Calculated properties

[optPBE-vdW] Sn3GeSi10 (Cm), substitutional Bi on the Si site (site 9 of 10), 1/50 substitution: N(E) within ~0.4 eV of EF = 0.140 states/eV per atom
[r2SCAN meta-GGA] ordered PbS0.8Se0.2(100) (I4/m), film thickness 9.4 Å: calculated Eg (direct) = 1.379 eV